Computed values

[OFR2] tetragonal Ga3MnRu4 (space group No. 139): mean atomic volume = 13.2 Å³ per atom